Simulation summary

monoclinic HfO₂ [#14], zirconium incorporated on the hafnium sublattice next to zirconium incorporated on the hafnium sublattice (Zr_Hf–Zr_Hf), net charge 0 e
functional: r2SCAN meta-GGA
remark: such values missed their lab check
initial-state O 1s binding-energy shift from the perfect crystal (mean over 2 atoms 1.3 Å from the defect's centre): 0.04 eV
initial-state O 1s binding-energy shift from the perfect crystal (mean over 2 atoms 2.8 Å from the defect's centre): 0.02 eV
initial-state O 1s binding-energy shift from the perfect crystal (mean over 2 atoms 2.9 Å from the defect's centre): 0.02 eV
initial-state O 1s binding-energy shift from the perfect crystal (mean over 2 atoms 3.1 Å from the defect's centre): -0.01 eV
initial-state O 1s binding-energy shift from the perfect crystal (mean over 2 atoms 3.3 Å from the defect's centre): 0.04 eV
initial-state O 1s binding-energy shift from the perfect crystal (mean over 2 atoms 3.9 Å from the defect's centre): 0.02 eV